First-principles data

NaCaBiCl6 (P-31c)
functional: r2SCAN+rVV10 shifted to the HSE06 gap
refractive index at 589 nm (across c): 1.92
refractive index at 589 nm (along c): 1.88

RhIrB (P21/m, no. 11)
functional: r2SCAN
theoretical band gap with spin-orbit coupling: 0.00 eV

Y4SnTeSe2 (P2/m, no. 10)
functional: r2SCAN+rVV10
reflectance (450 nm): 34 %
reflectance (550 nm): 33 %
reflectance (633 nm): 33 %
reflectance (650 nm): 32 %

Fe4Ti2O9 (P1, no. 1)
functional: r2SCAN+U
volume: 10.4 Å³/atom

CuTaPS5 (P-1, no. 2)
functional: r2SCAN+rVV10
cohesive energy with spin-orbit coupling: 4.50 eV/atom

A-site-ordered perovskite HoCu3Fe4O12 (Im-3, no. 204)
functional: r2SCAN
Neel temperature without 4f moments: 609 K
mean field temperature without 4f moments: 845 K
Curie Weiss temperature without 4f moments: -885 K
magnon bandwidth: 100 meV
fastest magnon speed: 31 km/s

NaLiMgGe (F-43m, no. 216)
functional: r2SCAN
mean electron effective mass: 0.25 m_e

CsRb2AlS3 (C2/m)
functional: r2SCAN+rVV10
electron mass (at 8° from [101]): 0.33 m_e
electron mass (along b): 0.36 m_e
electron mass (at 4° from [10−1]): 0.40 m_e

Ta6AlSi (Pm-3)
functional: r2SCAN
electrons per atom (filled shells, Ta 5d): 4.1
band centre from the Fermi level (filled shells, Ta 5d): -2.04 eV
electrons per atom (filled shells, Al 3p): 2.4
band centre from the Fermi level (filled shells, Al 3p): -2.85 eV
electrons per atom (filled shells, Si 3p): 3.0
band centre from the Fermi level (filled shells, Si 3p): -3.62 eV

CrOSe (C2/m)
functional: r2SCAN
hole mass (along b): 0.40 m_e
hole mass (at 9° from the normal to the bc plane): 0.79 m_e
hole mass (at 9° from c): 14 m_e

Ca2Y2Rh3 (R-3m, no. 166)
functional: r2SCAN
permittivity at 633 nm (ε1): -6.2
permittivity at 633 nm (ε2): 12

YNiRhGa2 (I-4m2, no. 119)
functional: r2SCAN
mean Bader basin volume (Y): 15.7 Å³
mean Bader basin volume (Ni): 15.1 Å³
mean Bader basin volume (Rh): 20.3 Å³
mean Bader basin volume (Ga): 16.6 Å³

RbPbIF2 (Cmcm)
functional: r2SCAN
electrons per atom (filled shells, Rb 4p): 6.0
band centre from the valence band top (filled shells, Rb 4p): -9.20 eV
electrons per atom (filled shells, Pb 6s): 1.9
band centre from the valence band top (filled shells, Pb 6s): -5.98 eV
electrons per atom (filled shells, Pb 6p): 0.9
band centre from the valence band top (filled shells, Pb 6p): -3.38 eV

Ag2Zn7Ga2 (C2/m)
functional: r2SCAN
absorption of a small sphere in water (400 to 700 nm): 7.8 μm²/μm³
absorption of a small sphere in water (700 to 1350 nm): 2.3 μm²/μm³

RbAg2F4 (C2/c, no. 15)
functional: HSE06
theoretical band gap: 1.75 eV

NaCdBi (P63mc, no. 186)
functional: r2SCAN+rVV10
states at the Fermi level: 0.014 per eV per atom